HSE06 (partly with r2SCAN force constants) + T-matrix and Boltzmann transport gives Al_C in 4H-SiC (4H phase, 1×10²⁰ defects/cm³ on C h sites, +1 charge state, spin moment 2 μ_B each, excluding scattering by free carriers) (remark: the same calculation in r2SCAN missed its lab check on dopants that give free carriers; the defect's scattering is probably a little low; leaves out scattering by the defect's spin or reorientation; from a small supercell, whose images affect the defect strongly) a lattice thermal conductivity at 300 K (perpendicular to c) of 174 W/(m K) and a lattice thermal conductivity at 300 K (along c) of 160 W/(m K).

r2SCAN + T-matrix and Boltzmann transport gives Mg_i in α-Al2O3 (charge state +2, free-carrier scattering neglected, defect concentration 1 × 10²⁰ cm⁻³, directionally averaged) (remark: this method missed its lab check on dopants that give free carriers; the defect's scattering is probably a little low) a lattice thermal conductivity at 300 K (free paths limited by boundaries to 20 nm) of 10.9 W/(m K), a lattice thermal conductivity at 300 K (free paths limited by boundaries to 100 nm) of 17.8 W/(m K) and a lattice thermal conductivity at 300 K (free paths limited by boundaries to 1000 nm) of 26.8 W/(m K).

PBEsol (partly with r2SCAN force constants) + T-matrix and Boltzmann transport gives Sb_Ga in corundum-type Ga2O3 (defects of charge +2 at 1 × 10²⁰ cm⁻³, no scattering by free electrons or holes) (remark: the same calculation in r2SCAN missed its lab check on dopants that give free carriers; the defect's scattering is probably a little low) a lattice thermal conductivity at 300 K (perpendicular to c) of 14.1 W/(m K) and a lattice thermal conductivity at 300 K (along c) of 14.6 W/(m K).

r2SCAN + T-matrix and Boltzmann transport gives Te_Si in diamond cubic Si (1 × 10²⁰ cm⁻³ defects in the +1 charge state, 1 unpaired electron each, excluding scattering by free carriers) (remark: this method missed its lab check on dopants that give free carriers; leaves out scattering by the defect's spin or reorientation; sensitive to a small gap between the defect's levels) a lattice thermal conductivity at 300 K (with only the defect's mass change) of 73.3 W/(m K) and a lattice thermal conductivity at 300 K (with only the defect's force-constant change) of 92.6 W/(m K).

PBEsol (partly with r2SCAN force constants) + T-matrix and Boltzmann transport predicts that Sn_In in GaInZnO4 [No. 160] (ordered structure, +1 charge state, defect concentration 1×10²⁰ cm⁻³, electron-phonon scattering neglected) (remark: the same calculation in r2SCAN missed its lab check on dopants that give free carriers; the defect's scattering is probably a little low; the real, disordered material conducts heat much less well) has a lattice thermal conductivity at 300 K (perpendicular to c) of 24.8 W/(m K) and a lattice thermal conductivity at 300 K (along c) of 18.3 W/(m K).

r2SCAN + T-matrix and Boltzmann transport gives Li_i in ZB InAs (defects of charge +1 at 1 × 10²⁰ cm⁻³, no scattering by free electrons or holes) (remark: this method missed its lab check on dopants that give free carriers; the defect's scattering is probably a little low; the host's gap nearly or wholly closes in this functional) a lattice thermal conductivity at 300 K (with only the defect's force-constant change, as if it had no mass) of 19.9 W/(m K).

PBEsol (partly with r2SCAN force constants) + T-matrix and Boltzmann transport gives Li_Al in zincblende AlAs [No. 216] (defects of charge -2 at 1 × 10²⁰ cm⁻³, no scattering by free electrons or holes) (remark: the same calculation in r2SCAN missed its lab check on dopants that give free carriers; the defect's scattering is probably a little low; the change in the bonds probably reaches beyond the atoms calculated) a lattice thermal conductivity at 300 K (free paths limited by boundaries to 20 nm) of 5.80 W/(m K), a lattice thermal conductivity at 300 K (free paths limited by boundaries to 100 nm) of 11.2 W/(m K) and a lattice thermal conductivity at 300 K (free paths limited by boundaries to 1000 nm) of 20.1 W/(m K).

r2SCAN + T-matrix and Boltzmann transport gives a vacant P lattice site in zincblende GaP (defects of charge +1, ignoring scattering from mobile carriers) (remark: this method missed its lab check on dopants that give free carriers; the defect's scattering is probably a little low; a lower structure may have been missed; this charge state may not be the stable one; rough, as an atom is too loosely held to be harmonic) a lattice thermal conductivity at 300 K (1e17 defects/cm³) of 102 W/(m K), a lattice thermal conductivity at 300 K (1e18 defects/cm³) of 92.8 W/(m K), a lattice thermal conductivity at 300 K (1e19 defects/cm³) of 59.2 W/(m K) and a lattice thermal conductivity at 300 K (1e20 defects/cm³) of 21.8 W/(m K).